## Ba$_{2}$SnPbO$_{6}$ [C2/m, No. 12], +1% uniaxial strain along [100]
r²SCAN results
remark: without LO-TO splitting
ω$_{max}$(Γ): 686 cm^-1

## In$_{7}$Sn$_{3}$ [C2/m, No. 12]
SevenNet-0 (machine-learned potential) results
remark: doubtful: it relaxed to a cell whose proportions differ from the given one's by over 8%
isotropic shear modulus μ (Hill approximation): 2.45 GPa
Young's modulus (Voigt–Reuss–Hill average): 7.16 GPa
Poisson's ratio (Voigt–Reuss–Hill average): 0.464
polycrystalline longitudinal sound velocity: 2.284 km s⁻¹
polycrystalline transverse sound velocity: 0.594 km s⁻¹
Debye temperature Θ$_{D}$ from the average sound velocity: 66.63 K

## ZnCd$_{5}$Te$_{6}$ [P31m, No. 157]
r²SCAN results
Γ-point frequency of the computational cell's topmost phonon branch: 165.9 cm^-1
energy of mixing ΔE$_{mix}$ (reference states: ZnTe and CdTe, both in space group P63mc): 3.384 meV/atom

## Ga$_{3}$N$_{2}$As [P3m1, No. 156], -1% biaxial strain in the (10-10) plane
PET-MAD-S 1.6 (machine-learned potential) results
lowest zone-center optical phonon frequency (negative if imaginary): 38.04 cm^-1

## TiNb$_{2}$TaC$_{3}$ [R3m, No. 160]
GGA-PBEsol results
lowest zone-center optical phonon frequency (negative if imaginary): 85.27 cm^-1

## Si$_{4}$C$_{3}$Ge [Pmm2, No. 25], -1% biaxial strain in the (001) plane
PET-MAD-S 1.6 (machine-learned potential) results
strain energy per atom: 2.457 meV/atom
mean in-plane stress σ$_{∥}$ (positive = tensile): -3.260 GPa

## BaCaPt$_{2}$O$_{6}$ [Amm2, No. 38]
GGA-PBEsol results
remark: doubtful
low-frequency dielectric constant: 15

## rutile VO$_{2}$ [P4$_{2}$/mnm, No. 136]
r²SCAN results
net magnetic moment μ: 0.3 μB per atom

## rock-salt BaTe
PET-OMAD-S (machine-learned potential) results
Poisson's ratio (Voigt–Reuss–Hill average): 0.278
polycrystalline longitudinal sound velocity: 3.114 km s⁻¹
polycrystalline transverse sound velocity: 1.728 km s⁻¹
Debye temperature Θ$_{D}$ from the average sound velocity: 165.0 K

## Na$_{2}$MgSbH [P4/mmm, No. 123]
r²SCAN results
average volume per atom: 19 A^3/atom

## CuAu-I ordered InGaAs2 [P-4m2], +1% uniaxial strain along [001]
r²SCAN results
remark: doubtful: the differences between the cells may be largely numerical noise or rounding
lowest zone-center optical phonon frequency (negative if imaginary): 69.39 cm^-1

## La$_{2}$PtAl$_{3}$ [R$\bar{3}$m, No. 166], at 2 GPa
HSE results
average volume per atom: 21 A^3/atom